DFT results

formula & space group & case & functional & remark & result \\
\hline
Ti5TaCo4 & P4/mmm & (110) surface, 4.2 Å film & DFT-r2SCAN & doubtful & WF 4.16 eV \\
RuRhNi2 & I-4m2 & - & DFT-HSE06 & - & calculated band gap E$_g$ 0.00 eV \\
Pd$_4$As & P$\bar{4}$2$_1$c & (001) surface, thickness t = 11.3 Å & r2SCAN+SOC & - & WF 4.72 eV \\
NaCdAs & Pnma & (001) surface, thickness t = 16.0 Å & SG4 & doubtful: it includes the strain energy of another functional's geometry & E$_{surf}$ 0.51 J/m2 \\
TiMoAlC & P63mc & - & DFT-PBEsol & - & cell volume per atom 13.2 Å³/atom \\
Ru$_3$Ir & P6$_3$/mmc & (0001) surface, thickness t = 8.6 Å & DFT-r2SCAN & - & mean distance to the closest neighbouring atom 2.597 Å; slab thickness between the outermost nuclei 6.311 Å; minimum nearest-neighbour distance 2.590 Å \\
alpha-FeSi$_2$ & - & Bi-on-Si substitution (BiSi), 1/16 substitution & DFT-r2SCAN & - & DOS within ~0.4 eV of E$_F$ 0.267 states/eV per atom; spin polarization near E$_F$ 21.64 %; net μ$_{spin}$ per cell 3.174 μB; maximum atom-resolved spin moment 1.058 μB \\
MAX-phase Zr$_2$InN & - & B-on-N substitution (BN), 1/8 substitution & DFT (LDA) & - & DOS within ~0.4 eV of E$_F$ 0.394 states/eV per atom \\
Sr3Al2Ge4 & C2/m & (110) surface, 3.9 Å film & optB88-vdW & doubtful: it includes the strain energy of another functional's geometry & E$_{surf}$ 0.84 J/m2 \\
GaAl$_7$P$_3$As$_5$ & Pm & neutral Al vacancy defect (VAl) (site 6 of 7), pure-element reservoirs, 32-atom supercell & DFT (LDA) & doubtful: it includes the strain energy of another functional's geometry & ΔE$_f$ 4.56 eV \\
Ca2Al2O5 & Fmmm & Pb substituting for Al (4-fold site), 1 in 8 & DFT-HSE06 & - & calculated largest gap near E$_F$ 2.902 eV; calculated energy separation between the highest filled and lowest empty states 1.419 eV; net μ$_{spin}$ per cell 1 μB; maximum atom-resolved spin moment 0.228 μB \\
B$_4$CO$_4$ & I$\bar{4}$ & - & DFT-PBEsol & - & Debye temperature from elastic wave velocities 1427 K \\
Ca$_2$LaIr & Pnma & (010) surface, thickness t = 4.8 Å & DFT-HSE06 & - & DOS within ~0.2 eV of E$_F$ 0.439 states/eV per atom \\
D022 NbAl$_3$ & I4/mmm & Ru-on-Nb substitution (RuNb), 1/9 substitution & vdW-DF2 & - & energy of substitution 0.55 eV \\
HfBiTe & R$\bar{3}$m & - & r2SCAN+D3(BJ) & - & ΔE$_f$ -0.48 eV atom⁻¹ \\
NiSeS & P2$_1$3 & (001) surface, thickness t = 11.3 Å & DFT-PBEsol & - & E$_{surf}$ 0.38 J/m2 \\
FeCoNi$_2$ & P$\bar{3}$m1 & (11$\bar{2}$0) surface, thickness t = 6.2 Å & DFT-HSE06 & doubtful: it includes the strain energy of another functional's geometry & E$_{surf}$ 1.56 J/m2 \\
NiAs-type SnCu & - & Pd-on-Sn substitution (PdSn), doped with 6.25% palladium & DFT-r2SCAN & - & a 4.112 Å; c 5.007 Å; average distance from the dopant site to its 6 nearest neighbors 2.668 Å; relative variation of the volume per atom -1.379 % \\
Ti$_2$CuH$_2$ & I4/mmm & - & DFT-PBEsol & without LO-TO splitting & highest-frequency Γ mode without LO–TO splitting 1329 cm⁻¹ \\
Bi2Pd & Fm-3m & (110) surface, 11.9 Å film & PET-MAD-S 1.6 (machine-learned potential) & - & E$_{surf}$ 0.45 J/m2 \\
Rb$_2$MgCl$_2$Br$_2$ & I4/mmm & neutral Br vacancy defect (VBr), supercell size: 35 atoms & DFT-r2SCAN & - & max. displacement of host atoms 0.082 Å \\
Mn$_6$Ge$_2$P & P$\bar{6}$2m & (10$\bar{1}$0) surface, thickness t = 10.9 Å & DFT-r2SCAN & - & E$_{surf}$ 1.68 J/m2 \\
YIn$_6$GaN$_8$ & P$\bar{4}$2m & Pb-on-In substitution (PbIn) (site 3 of 3), 1/12 substitution & DFT-r2SCAN & - & a 4.988 Å; c 9.982 Å; average distance from the dopant site to its 4 nearest neighbors 2.272 Å; relative variation of the volume per atom 1.404 % \\
U$_2$Ni$_2$Sn & P4/mbm & (100) surface, thickness t = 13.3 Å & DFT (LDA) & - & WF 3.72 eV \\